Simulation summary

Calculations on the band of the rock of CH3 bonded to Si (mixed with the antisymmetric Si-C stretch of CH3 bonded to Si; the 3rd highest in wavenumber of 3 such; one mode per cell) at the reacting site after the step O-H* + SiMe3(NEt2) → O-SiMe2(NEt2)* + CH4 on amorphous SiO2 surface carrying 4.1 × 10¹⁴ OH/cm² (1.5 nm² cell) with rev-vdW-DF2 (remark: not checked against measurements; one small patch, and a learned potential made the glass; the product may have lower forms) yield an infrared intensity (per cell, field normal to the surface) of 1.9 km/mol.
Calculations on the band of the antisymmetric C-H stretch of CH3 bonded to N (the 3rd highest in wavenumber of 3 such; one mode per cell) at the reacting site after the step N-H* + Hf(NMe2)4 → N-Hf(NMe2)3* + HNMe2 on β-Si3N4(10-10) functionalized with NH2 at 4.5/nm² and NH at 4.5/nm² (1.3 nm² cell) with DFT-PBEsol (remark: not checked against measurements; the product may have lower forms; rough, from few k-points) yield an infrared intensity (per cell, summed over both in-plane directions) of 140 km/mol.